With DFT (PBEsol), we obtain for KBa3Nb4O12 (P4/mmm) a density of states within about 0.4 eV of the Fermi energy of 0.221 states/eV per atom.
Calculations on Sr2Pd4CuGe3 (C222) with HSE12 yield a density of states within about 0.4 eV of the Fermi energy of 0.392 states/eV per atom.
Calculations on ordered Ba0.5Ca0.5Pd5 (Pmmm) with DFT (PBEsol) yield a density of states within about 0.4 eV of the Fermi energy of 0.849 states/eV per atom.
With r2SCAN+SOC, we obtain for ZrPdGe (Cmc2_1) a density of states within about 0.4 eV of the Fermi energy of 0.258 states/eV per atom.
With DFT (r2SCAN), we obtain for Sn on the Zr site (site 4 of 4) in Zr4VCN4 (Cm) (1 in 12) a density of states within about 0.4 eV of the Fermi energy of 0.378 states/eV per atom.
With BEEF-vdW, we obtain for Cd on the In site in Ag5InSn2 (I4/mmm) (1 in 4) a density of states within about 0.4 eV of the Fermi energy of 0.316 states/eV per atom.
With SG4, we obtain for TaSn4S5Se5 (Cm) a density of states within about 0.4 eV of the Fermi energy of 0.143 states/eV per atom.
With hybrid DFT (HSE06), we obtain for a neutral missing Ti atom (site 1 of 6) in Ti6Cr2C3N5 (P1) (32-atom cell) a density of states within about 0.4 eV of the Fermi energy of 0.091 states/eV per atom, an electron spin polarization in an energy window around EF of -37.72 %, a net spin magnetic moment per cell of 10.85 μB and a maximum spin magnetic moment on a single atom of 2.502 μB.
With DFT (r2SCAN), we obtain for W4CoCuAl10 (P4/mmm) a density of states within about 0.4 eV of the Fermi energy of 0.244 states/eV per atom, an electron spin polarization in an energy window around EF of -44.61 % and a maximum spin magnetic moment on a single atom of 1.712 μB.
With r2SCAN+rVV10+SOC, we obtain for Mo2Re2S5Te3 (Pm) a density of states within about 0.4 eV of the Fermi energy of 0.399 states/eV per atom.
Calculations on Y on the Nb site in delta′-niobium nitride (P6_3/mmc) (1 in 18) with DFT (r2SCAN) yield a density of states within about 0.4 eV of the Fermi energy of 0.260 states/eV per atom.
Calculations on Pd3Au2Al (Cmmm) with vdW-DF3-opt1 yield a density of states within about 0.4 eV of the Fermi energy of 0.297 states/eV per atom.
With BEEF-vdW, we obtain for a neutral Rh interstitial in Sr2RhPt3Si4 (P-4m2) (30-atom cell) a density of states within about 0.4 eV of the Fermi energy of 0.474 states/eV per atom.
Calculations on Ga substituting for Si in GeSiC (I-4m2) (1 in 10) with r2SCAN+SOC yield a density of states within about 0.4 eV of the Fermi energy of 0.102 states/eV per atom.
With GAM, we obtain for Ca2RhIn3 (P63/mmc) a density of states within about 0.4 eV of the Fermi energy of 0.557 states/eV per atom.
Calculations on Ni2AuSn4 (R-3m) with HSE03 yield a density of states within about 0.4 eV of the Fermi energy of 0.308 states/eV per atom.
With DFT (r2SCAN), we obtain for a neutral H interstitial in V3MnGa2C2 (P3m1) (32-atom cell) a density of states within about 0.4 eV of the Fermi energy of 0.441 states/eV per atom, an electron spin polarization in an energy window around EF of -18.30 % and a maximum spin magnetic moment on a single atom of 2.706 μB.
With hybrid DFT (HSE06), we obtain for a neutral missing O atom (next to 2 Nb) in LiBa3Nb2O9 (P-3m1) (45-atom cell) a density of states within about 0.4 eV of the Fermi energy of 0.393 states/eV per atom.
With hybrid DFT (HSE06), we obtain for neutral Mg on the Zn site (site 3 of 3) in MgPd6Zn5 (Cmmm) (36-atom cell) a density of states within about 0.4 eV of the Fermi energy of 0.196 states/eV per atom.
Calculations on Rh on the Co site in Ir2CoPt (P4mm) (1 in 8) with DFT (PBEsol) yield a density of states within about 0.4 eV of the Fermi energy of 1.183 states/eV per atom, an electron spin polarization in an energy window around EF of -11.09 %, a net spin magnetic moment per cell of 10.34 μB and a maximum spin magnetic moment on a single atom of 1.502 μB.
With r2SCAN+SOC, we obtain for Ca2Pd4AgSb3 (P-4m2) a density of states within about 0.4 eV of the Fermi energy of 0.416 states/eV per atom.
With DFT (LDA), we obtain for MnFe2Pt2Ni5 (P4/mmm) a density of states within about 0.4 eV of the Fermi energy of 1.905 states/eV per atom, an electron spin polarization in an energy window around EF of 4.19 % and a maximum spin magnetic moment on a single atom of 1.420 μB.
Calculations on Ta2Rh5Ni (Pbam) with AM05 yield a density of states within about 0.4 eV of the Fermi energy of 0.662 states/eV per atom.
Calculations on TiAl2 (I4_1/amd) with DFT (LDA) yield a density of states within about 0.4 eV of the Fermi energy of 0.431 states/eV per atom.